With r²SCAN+rVV10, we obtain for layered hexagonal (held flat) AlN with Ca on 16.7% of the cation sites and Zr on 16.7% of the cation sites (stress-free, one quasi-random Al32Ca8Zr8N48 cell) (remark: not checked against measurements) a ΔE relative to wurtzite of 162.5 meV per formula unit.

With r²SCAN+rVV10, we obtain for rock salt Al0.75Sc0.25N with In on 8.33% of the cation sites (stress-free, one quasi-random Al32Sc12In4N48 cell) (remark: this method missed its lab check) a ΔE relative to wurtzite of 214.6 meV per formula unit.

Calculations on zinc blende GaN with Er on 4.17% of the cation sites (stress-free, one quasi-random Ga46Er2N48 cell) with DFT (LDA) (remark: not checked against measurements) yield a ΔE relative to wurtzite of 16.3 meV per formula unit.

With DFT-PBEsol, we obtain for rock salt ZnO with Na on 16.7% of the cation sites and Al on 16.7% of the cation sites (stress-free, one quasi-random Zn32Na8Al8O48 cell) (remark: the same calculation in r2SCAN+rVV10 missed its lab check) a ΔE relative to wurtzite of 58.9 meV per formula unit.

With r²SCAN+rVV10, we obtain for rock-salt GaN co-doped with 12.5 at.% Ca and 12.5 at.% Hf (cation basis) (zero external stress, random alloy modelled by one Ga36Ca6Hf6N48 SQS) (remark: this method missed its lab check) a ΔE relative to wurtzite of 463.8 meV per formula unit.

Calculations on rock-salt GaN co-doped with 33.3 at.% Mg and 16.7 at.% Ta (cation basis) (zero external stress, random alloy modelled by one Ga24Mg16Ta8N48 SQS) with HSE06 on r²SCAN+rVV10 geometries (remark: the same calculation in r2SCAN+rVV10 missed its lab check) yield a ΔE relative to wurtzite of 252.3 meV per formula unit.

With DFT (r2SCAN), we obtain for halite-type ZnO with cadmium replacing 41.7% of the host cations (zero external stress, random alloy modelled by one Zn28Cd20O48 SQS) (remark: the same calculation in r2SCAN+rVV10 missed its lab check) a ΔE relative to wurtzite of 115.2 meV per formula unit.

Calculations on GaN:Si with compensating cation vacancies, layered hexagonal with the layers fixed flat, cation-site fractions 12.5% Si and 4.17% vacant (zero external stress, random alloy modelled by one Ga40Si6N48 SQS) with DFT (LDA) (remark: not checked against measurements) yield a ΔE relative to wurtzite of 422.7 meV per formula unit.

Calculations on zincblende AlN with 16.7% In cation substitution (zero external stress, random alloy modelled by one Al40In8N48 SQS) with r²SCAN+rVV10 (remark: not checked against measurements) yield a ΔE relative to wurtzite of 33.5 meV per formula unit.

With DFT (LDA), we obtain for layered hexagonal phase of ZnO with a magnesium cation fraction of 66.7%, constrained to stay flat (zero external stress, random alloy modelled by one Mg32Zn16O48 SQS) (remark: not checked against measurements) a ΔE relative to wurtzite of -34.2 meV per formula unit.

Calculations on (Li, In) co-doped layered hexagonal ZnO with 8.33% Li and 8.33% In on the cation sites, layers held flat (zero external stress, random alloy modelled by one Zn40Li4In4O48 SQS) with HSE06 on r²SCAN+rVV10 geometries (remark: not checked against measurements) yield a ΔE relative to wurtzite of 82.4 meV per formula unit.

With r²SCAN+rVV10, we obtain for layered hexagonal (held flat) AlN with Zn on 2.08% of the cation sites and O on 2.08% of the anion sites (stress-free, one quasi-random Al47ZnN47O cell) (remark: not checked against measurements) a ΔE relative to wurtzite of 219.5 meV per formula unit.

With HSE06 on r²SCAN+rVV10 geometries, we obtain for rock salt AlN with Ca on 12.5% of the cation sites and Ti on 12.5% of the cation sites (stress-free, one quasi-random Al36Ca6Ti6N48 cell) (remark: the same calculation in r2SCAN+rVV10 missed its lab check) a ΔE relative to wurtzite of 259.0 meV per formula unit.

Calculations on zincblende GaN with 25% In cation substitution (zero external stress, random alloy modelled by one Ga36In12N48 SQS) with DFT (r2SCAN) (remark: not checked against measurements) yield a ΔE relative to wurtzite of 19.4 meV per formula unit.

With DFT (LDA), we obtain for zinc blende Al0.67Sc0.33N with Be on 2.08% of the cation sites and O on 2.08% of the anion sites (stress-free, one quasi-random Al31Sc16BeN47O cell) (remark: not checked against measurements) a ΔE relative to wurtzite of 104.9 meV per formula unit.

Calculations on (Zn, W) co-doped layered hexagonal AlN with 6.25% Zn and 2.08% W on the cation sites, layers held flat (zero external stress, random alloy modelled by one Al44Zn3WN48 SQS) with DFT-PBEsol (remark: not checked against measurements) yield a ΔE relative to wurtzite of 173.3 meV per formula unit.